Compound  System  Functional  Remark  Barrier height ΔE‡ referenced to the adsorbed reactant state [eV]  E$_{TS}$ relative to the separated reactants [eV]  Backward activation energy from the adsorbed product complex [eV]  Overall activation energy (maximum energy increase from any state to any later state, including desorption) [eV]
(101) face of α-cristobalite (SiO$_{2}$) bearing 4.9 single silanols (≡Si–OH) per square nanometre  reaction Ge-O-H* + SiCl4 → Ge-O-SiCl3* + HCl (next cycle's ligand exchange; following O-H* + GeCl4 → O-GeCl3* + HCl and then O-GeCl3* + H2O → O-GeCl2(OH)* + HCl and then O-GeCl2(OH)* + H2O → O-GeCl(OH)2* + HCl and then O-GeCl(OH)2* + H2O → O-Ge(OH)3* + HCl; the grafted Ge is bonded to one O of the surface), 1.63 nm² surface cell  r²SCAN+rVV10  this method missed its lab check on barriers; a lower path may exist  0.82  0.35  1.08  0.82